Calculated properties

compound	method	interfacial energy σ [J/m²]
yttrium monosulfide–3C-SiC(001) interface	r²SCAN	1.89
nickel–boron phosphide (001) interface	r²SCAN	1.14
TiIr–gallium nitride (0001) interface	r²SCAN	-0.06
niobium monosulfide–silicon(111) interface	r²SCAN	0.10
YIr–O-terminated diamond(001) interface	r²SCAN	-5.91
In on F-terminated diamond(001)	r²SCAN	-3.88
NbNi₃–β-Ga₂O₃(001) interface	r²SCAN	1.66
niobium-germanium–α-Ga₂O₃(112̄0) interface	r²SCAN	-2.08
samarium–cadmium selenide (0001̄) interface	r²SCAN	-2.67
VNi₂–gallium nitride (0001) interface	r²SCAN	1.77
lutetium diboride–4H-SiC(0001) interface	r²SCAN	1.15
nickel monoboride–AlGaN₂(101̄0) interface	r²SCAN	1.35
PdSi on Si(111), with segregated F	r²SCAN	-0.62
rhodium silicide–beryllium telluride (110) interface	r²SCAN	1.51
V₂B₃–germanium(001) interface	r²SCAN	1.91
Pd on InAlAs2(110)	r²SCAN	-1.58